DFT results

crystal & case & theory & Al-N Wiberg bond order (bond to the leaving group) & intrinsic atomic orbital charge on the central Al [e] & intrinsic atomic orbital charge on the leaving N [e] & Al-F Wiberg bond order (forming bond) \\
\hline
first transition state (TS1) for HF$_{2}$⁻ attack on Al(NH$_{2}$)$_{2}$(NH$_{3}$)-NHAl(NH$_{2}$)$_{2}$(NH$_{3}$) (a cluster representing AlN) leading to Al–N bond rupture in water & 3 further explicit waters, etchant at 1 mol/L, a path on which the metal first binds the new group; at this point: Al-F forms & ωB97M-V/SMD//B3LYP-D4 & 0.45 & 1.36 & -1.00 & 0.13 \\